DFT results

crystal	case	functional	remark	energy of removal at the most favourable site found, using surface ligands where any are needed [eV]
initially bare (100)-oriented MgO after a surface uptake of 11.4 × 10¹⁴ HBr/cm²	removal of one surface atom as MgBr2(g), surface area of 1.41 nm² per cell	HSE06//r2SCAN+rVV10	not checked against measurements; a rebuilt layer, which a real surface needn't reach; an upper bound	2.21
4H-SiC(0001), with one H on each top Si atom, after adsorbing 1.0 O per nm²	removal of one surface atom as SiO(g), surface area of 0.98 nm² per cell	HSE06//r2SCAN+rVV10	not checked against measurements; an upper bound; on the hexagonally stacked one of this polytype's two terraces	6.81
initially bare Cu(111), after adsorbing 18.2 H per nm²	removal of one surface atom as Cu(g), 0.66 nm² cell	rev-vdW-DF2//r2SCAN+rVV10	not checked against measurements; an upper bound	4.54
otherwise clean, siloxane-terminated (0001) surface of α-quartz SiO2 at an adsorbed HBr coverage of 1.4 nm⁻²	removal of one surface atom as H2O(g), surface area of 1.44 nm² per cell	RPBE//r2SCAN+rVV10	not checked against measurements; a rebuilt layer, which a real surface needn't reach; an upper bound	5.14
O adsorbed on clean Ru(10-10), coverage 1.1 nm⁻²	removal of one surface atom as Ru(g), surface area of 0.92 nm² per cell	r2SCAN+rVV10	not checked against measurements; an upper bound; its electronic state is in doubt; r2SCAN+rVV10's magnetism here may be an artefact	7.98
half-monolayer (2×1)-O structure on Mo(110), with O in threefold-coordinated hollows, after adsorbing F at an areal density of 7.2 × 10¹⁴ cm⁻²	removal of one surface atom as MoO2F2(g), surface area of 1.12 nm² per cell	r2SCAN+rVV10	not checked against measurements; a rebuilt layer, which a real surface needn't reach; an upper bound	6.15
initially bare amorphous InGaZnO4, after adsorbing 12.0 HCl per nm²	removal of one surface atom as GaCl3(g), 1.16 nm² cell	RPBE//r2SCAN+rVV10	not checked against measurements; a rebuilt layer, which a real surface needn't reach; an upper bound; one patch of a glass that a learned potential made	1.54
hydroxylated monoclinic HfO2(-111), with 2.3 terminal OH and 2.3 bridging OH per nm², after replacing 4.6 OH per nm² by F	removal of one surface atom as HfF4(g), 1.31 nm² cell	rev-vdW-DF2//r2SCAN+rVV10	not checked against measurements; an upper bound	7.66
initially clean (10-10) surface of AlN after 2.2 N per nm² have each been replaced by 3 Br	removal of one surface atom as AlBr3(g), surface area of 0.93 nm² per cell	RPBE//r2SCAN+rVV10	not checked against measurements; an upper bound	2.58
initially bare Al(110), after adsorbing 4.4 F per nm²	removal of one surface atom as AlF3(g), 0.90 nm² cell	RPBE//r2SCAN+rVV10	not checked against measurements; a rebuilt layer, which a real surface needn't reach; an upper bound	1.45
Cl adsorbed on clean Ir(111), coverage 15.7 nm⁻²	removal of one surface atom as IrCl2(g), surface area of 0.76 nm² per cell	r2SCAN+rVV10	not checked against measurements; a rebuilt layer, which a real surface needn't reach; an upper bound	3.32
Cl adsorbed on clean Si(100)-p(2×2) with tilted dimers, 6.8 atoms/nm²	removal of one surface atom as SiCl2(g), surface area of 1.18 nm² per cell	rev-vdW-DF2//r2SCAN+rVV10	not checked against measurements; an upper bound	4.84
initially bare Si0.5Ge0.5(100), with buckled dimers (p(2×2)), after adsorbing 1.6 F per nm²	removal of one surface atom as SiF(g), surface area of 1.23 nm² per cell	r2SCAN+rVV10	not checked against measurements; an upper bound; one random arrangement of the alloy	4.97
fluorinated α-Al2O3(0001), with 15.3 bridging F per nm², after adsorbing 4.4 HF per nm²	removal of one surface atom as H2O(g), 1.37 nm² cell	rev-vdW-DF2//r2SCAN+rVV10	not checked against measurements; a rebuilt layer, which a real surface needn't reach; an upper bound	1.20
H adsorbed on clean Ni(110), coverage 1.5 nm⁻²	removal of one surface atom as Ni(g), surface area of 0.68 nm² per cell	RPBE//r2SCAN+rVV10	not checked against measurements; an upper bound; its electronic state is in doubt	4.43
fluorinated rutile SnO2 (110) facet (initially 4.7 bridging and 4.7 terminal F/nm²) at a surface uptake of 6.2 HF/nm²	removal of one surface atom as SnF4(g), surface area of 1.29 nm² per cell	rev-vdW-DF2//r2SCAN+rVV10	not checked against measurements; a rebuilt layer, which a real surface needn't reach; an upper bound; sensitive to the slab's thickness	2.04